Crystal & Symmetry & Functional & Magnetic moment [μB per atom] \\
\hline
NiFeF6 & No. 148 & PBEsol+SOC & 0.75 \\
Ru2Co3Mo3 & No. 25 & MN15-L & 0.77 \\